| formula | case | method | remark | result |
|---|---|---|---|---|
| the product complex of the gas-phase protolysis PtH3F3 + H2 → PtH4F2 + HF | triplet | ωB97X-D3(BJ) | a species has a lower, rearranged form | molar entropy at 298 K and 1 bar referenced to the isolated reactants -93.1 J/(mol K) |
| α-cristobalite SiO2(101) with 4.9 single silanols per nm² | band of the O-H stretch of weakly hydrogen-bonded OH bonded to Si (one mode per cell) at the reacting site before the step O-Ru(C5H5)* + H2O → O-Ru(OH)* + CpH (earlier: RuCp2 binds at O-H and loses Cp as CpH), 1.6 nm² cell | r2SCAN+rVV10 | not checked against measurements | IR band intensity per simulation cell (electric field along the surface normal) 5.4 km/mol |